compound  symmetry  case  method  remark  result
Bi2Si2O7  C2/m, #12  In substitutional on Si (InSi), 1 in 6  HSE06 hybrid DFT  doubtful: a missing or small moment may come from starting with too little spin, or none  theoretical width of the largest electronic gap close to EF 2.994 eV; theoretical HOMO-LUMO gap 0.000 eV
C15 Laves phase TaV2  -  Pb substitutional on vanadium (Pb_V), 1 in 16  r2SCAN meta-GGA  -  density of states within about 0.4 eV of the Fermi energy 0.857 states/eV per atom
Ta5Mo intermetallic  P-3m1, #164  (10-10) facet, 4.0 Å film  PBEsol+DMFT  -  maximum long-time d-shell magnetic moment in the paramagnetic phase 0.204 μB; max. d-shell μ_inst 1.758 μB; quasiparticle mass enhancement 1/Z 1.035
chromium gallium carbide (Cr3GaC)  Cmcm, #63  (110) facet, 5.4 Å film  r2SCAN meta-GGA  doubtful  work function Φ 4.05 eV